[r²SCAN+rVV10 on rev-vdW-DF2 geometries] clean Ti(0001) single-crystal surface, ordered monolayer of the phosphonic acid C4H11O3P (R-PO(OH)2 → RPO3H* + ½ H2, R = butyl), packing density 4.49 molecules/nm², 1 per supercell (remark: not checked against measurements; r2SCAN+rVV10's magnetism here may be an artefact): φ (uncoated substrate) = 4.62 eV
[BEEF-vdW on rev-vdW-DF2 geometries] clean Al(111) single-crystal surface, ordered monolayer of the phosphonic acid C6H7O3P (R-PO(OH)2 → RPO3* + H2, R = phenyl), packing density 3.63 molecules/nm², 1 per supercell (remark: not checked against measurements): φ (uncoated substrate) = 4.29 eV
[r²SCAN+rVV10 on rev-vdW-DF2 geometries] bare Au(111), ordered monolayer of the amine C18H39N (R-NH2 → RNH2*, R = octadecyl), 3.92 molecules per nm², 2 per cell (remark: not checked against measurements; without the herringbone reconstruction): φ (uncoated substrate) = 5.30 eV
[rev-vdW-DF2] bare Nb(110), ordered monolayer of the carboxylic acid C19H38O2 (R-COOH → RCOO* + ½ H2, R = octadecyl), 5.21 molecules per nm², 2 per cell (remark: not checked against measurements): φ (uncoated substrate) = 4.68 eV